DFT results

| compound | symmetry | case | method | result |
|---|---|---|---|---|
| ordered Hf0.5Ti1.5SiC3 | P3m1, no. 156 | biaxially strained by -0.75% in the (0001) plane | r2SCAN-L | ΔE vs. the undeformed cell 1.585 meV atom⁻¹; average in-plane stress (tensile positive) -2.486 GPa |
| tetragonal perovskite barium metaplumbate | - | biaxially strained by -1% in the (100) plane | GGA-PBEsol | lowest optical-branch frequency at the BZ center (negative for an imaginary mode) -80.24 cm^-1 |
| Na3Ba2CaP2As | Amm2 | - | GGA-PBEsol | electron band mass 0.36 m0 |
| CuPt2Y | P4/mmm, no. 123 | - | PET-OMat-S (machine-learned potential) | atomic volume 17.0 A^3/atom |
| AuPtScMg | F-43m, no. 216 | same cell size and shape as MgScPtCu | PET-MAD-S 1.6 (machine-learned potential) | lowest optical-branch frequency at the BZ center (negative for an imaginary mode) 80.69 cm^-1 |
| Ga3AlN3Sb | R3m | - | HSE | formation energy from the elements -0.45 eV per atom |
| Ga3PBi2 | P3m1, no. 156 | - | r²SCAN | atomic volume 27.9 A^3/atom |
| PdV5 | Cmmm, no. 65 | - | PET-OMAD-S (machine-learned potential) | atomic volume 13.2 A^3/atom |